Simulation summary

With rev-vdW-DF2, we obtain for the WS2/Al2Se3 heterobilayer with polar α-In2Se3-type Al2Se3 (2×2/√3×√3 supercell rotated by 30°, polar layer strained to match, change as the dipole flips from pointing away from WS2 to pointing toward it) (remark: not checked against measurements; sensitive to the choice of valence shells) a change in energy of 0.35 meV/Å².
Calculations on a vertical stack of monolayer PtSe2 (top) and polar monolayer CuBiP2S6 (bottom) (√3×√3 on 1×1, rotated 30°, polar layer strained to match, dipole switched from pointing away from PtSe2 to pointing toward it) with HSE06-D3(BJ) on r2SCAN+rVV10 geometries (remark: not checked against measurements; probably too large, from the D3 term) yield a change in energy of -4.49 meV/Å².
Calculations on the InSe/Ga2Te3 heterobilayer with polar α-In2Se3-type Ga2Te3 (1×1 overlayer on a 1×1 polar layer strained to match it, going from the state polarized away from InSe to the state polarized toward it) with optB86b-vdW (remark: not checked against measurements; rough, as the gap is nearly or fully closed; sensitive to the choice of valence shells) yield a change in energy of 0.68 meV/Å².
Calculations on monolayer PtSe2 on a polar monolayer of α-In2Se3-type Ga2Se3 (1×1 on 1×1 cells, the polar layer strained to fit, as the polar layer's dipole switches from away from PtSe2 to toward it) with rev-vdW-DF2 (remark: not checked against measurements; sensitive to the choice of valence shells) yield a change in energy of 1.98 meV/Å².